Compound & Symmetry & Method & Remark & Formation energy [eV per atom] \\
\hline
HfZr2Pd4As4 & Pm & SevenNet-l3i5 (machine-learned potential) & - & -0.84 \\
NbAuIn & P6$_{3}$/mmc & MS1 & - & -0.11 \\
SrAuBi & R3m & r²SCAN+SOC & doubtful: it includes the strain energy of another functional's geometry & -0.78 \\
MnCo$_{3}$Ni$_{12}$ & P4/mmm & PET-OMat-S (machine-learned potential) & - & -0.02 \\